DFT results

amorphous indium gallium zinc oxide with an atomic ratio of In:Ga:Zn = 2:1:1, O atom (of a hydroxyl; neighbours Zn at 2.01 Å (which has 4 O), In at 2.22 Å (6 O), In at 2.37 Å (7 O); H at 0.967 Å; 0.97 Å from the defect) at interstitial H (charge +1; as a hydroxyl; nearest metals Zn at 2.3 Å, In at 2.6 Å, In at 2.7 Å, In at 2.9 Å and In at 2.9 Å) / r²SCAN (remark: not checked against measurements; a learned potential made the glass; without the cell's charged background, about 0.2 eV higher per unit of positive charge; with the core hole its sign may differ) / O 1s binding energy shift in the initial-state approximation, relative to the O mean in the pristine film 1.03 eV / initial-state chemical shift of the O 1s XPS binding energy from the same atom's defect-free value 1.76 eV
a-InGaZnO4 (low density, 5.24 g/cc), O atom (bonded to 2 In and 2 Zn; 2.70 Å from the defect) at an O vacancy holding one H (charge +1; as H on metal; the missing O was bonded to 1 In, 1 Ga and 1 Zn; nearest metals Zn at 1.8 Å, In at 2.0 Å, Ga at 2.8 Å, Zn at 3.0 Å and Zn at 3.3 Å) / r²SCAN (remark: not checked against measurements; a learned potential made the glass; the structure isn't a minimum in HSE06; without the cell's charged background, about 0.2 eV higher per unit of positive charge; with the core hole its sign may differ) / O 1s binding energy shift in the initial-state approximation, relative to the O mean in the pristine film -0.03 eV / initial-state chemical shift of the O 1s XPS binding energy from the same atom's defect-free value 0.17 eV
amorphous In-Ga-Zn oxide (In:Ga:Zn = 4:2:3), O atom (bonded to 2 In and 2 Zn; 3.70 Å from the defect) at an O vacancy holding two H (charge 0; as two H on metals; the missing O was bonded to 3 In and 1 Zn; nearest metals Zn at 2.1 Å, In at 2.2 Å, In at 2.3 Å, In at 2.5 Å and Zn at 3.1 Å) / r²SCAN (remark: not checked against measurements; a learned potential made the glass; with the core hole its sign may differ) / O 1s binding energy shift in the initial-state approximation, relative to the O mean in the pristine film -0.37 eV / initial-state chemical shift of the O 1s XPS binding energy from the same atom's defect-free value 0.14 eV
amorphous indium gallium zinc oxide with an atomic ratio of In:Ga:Zn = 1:1:2, O atom (bonded to 1 In, 1 Ga and 2 Zn; 3.23 Å from the defect) at interstitial H (charge -1; as H on metal; nearest metals Zn at 1.7 Å, Zn at 1.9 Å, In at 2.2 Å, Zn at 2.7 Å and Ga at 3.5 Å) / r²SCAN (remark: not checked against measurements; a learned potential made the glass; usually not the lowest form at this charge; without the cell's charged background, about 0.2 eV higher per unit of positive charge; with the core hole its sign may differ) / O 1s binding energy shift in the initial-state approximation, relative to the O mean in the pristine film -0.07 eV / initial-state chemical shift of the O 1s XPS binding energy from the same atom's defect-free value -0.20 eV